First-principles data

Al4NiCoRu2 [P4/mmm], neutral Co vacancy, periodic cell with 32 atoms
functional: OFR2
remark: doubtful: the average over energy may be far from the value at the Fermi level itself, and can even change the other way
DOS near EF (about ±0.4 eV): 0.330 states/eV per atom

Rh2Pt7 [P-31m], neutral Rh vacancy, 27-atom cell
functional: DFT-r2SCAN
DOS near EF (about ±0.4 eV): 1.449 states/eV per atom

Zr2Ta2WC5 [C2/m], neutral H interstitial, 30-atom cell
functional: DFT-HSE06
DOS near EF (about ±0.4 eV): 0.209 states/eV per atom

Hf15Te11Br [Cm]
functional: vdW-DF3-opt2
DOS near EF (about ±0.4 eV): 0.560 states/eV per atom

Rb2MoBr5I [I4mm], neutral I-on-Br antisite (5-fold site), 36-atom cell
functional: DFT-r2SCAN
DOS near EF (about ±0.4 eV): 0.313 states/eV per atom
spin polarization near the Fermi level: 95.29 %
net μ_spin per cell: 8 μB
highest spin moment of any atom: 1.652 μB

ScPt2Zn [I4/mmm]
functional: HSE03
DOS near EF (about ±0.4 eV): 0.265 states/eV per atom

Mo13Ti3 [Amm2], neutral Mo vacancy (site 1 of 7), periodic cell with 32 atoms
functional: DFT-r2SCAN
DOS near EF (about ±0.4 eV): 0.713 states/eV per atom

PdAl3 [Pnma], neutral Al vacancy (site 1 of 2), 32-atom cell
functional: DFT-PBEsol
DOS near EF (about ±0.4 eV): 0.308 states/eV per atom

La5Pd2Ga [Fmmm], neutral Pd interstitial, 32-atom cell
functional: DFT-r2SCAN
DOS near EF (about ±0.4 eV): 0.959 states/eV per atom

Sb10Se3 [R-3m], neutral Sb vacancy (site 3 of 5), periodic cell with 52 atoms
functional: r2SCAN+D3(BJ)
DOS near EF (about ±0.4 eV): 0.214 states/eV per atom

Ca2Pd3Ag [R-3m], Y substituting for Ca, 25% Y
functional: DFT-r2SCAN
DOS near EF (about ±0.4 eV): 0.391 states/eV per atom

Al5Ni2Ti [I4/mmm], neutral C interstitial, periodic cell with 32 atoms
functional: v2-sregTM
DOS near EF (about ±0.4 eV): 0.320 states/eV per atom

Y3Au2Ag3 [P31m], neutral H interstitial, 24-atom cell
functional: DFT-HSE06
DOS near EF (about ±0.4 eV): 0.489 states/eV per atom

CoMgGe [P4/nmm], Rh substitutional on Co, 1 out of 8
functional: DFT-HSE06
DOS near EF (about ±0.4 eV): 0.302 states/eV per atom

D022 Al3V, Cr substitutional on vanadium, 1 out of 9
functional: DFT-HSE06
DOS near EF (about ±0.4 eV): 0.155 states/eV per atom
spin polarization near the Fermi level: -9.43 %
net μ_spin per cell: 1.426 μB
highest spin moment of any atom: 2.882 μB

Y2Mg [P4/mmm]
functional: DFT-PBEsol
DOS near EF (about ±0.4 eV): 1.252 states/eV per atom